| Formula | Space group | Method | ΔHf [eV/atom] |
|---|---|---|---|
| Tl3RuF6 | Fm-3m | SevenNet-l3i5 (machine-learned potential) | -1.74 |
| rhombohedral Sn3ZrTe8 | R-3m | PET-OMAD-S (machine-learned potential) | -0.26 |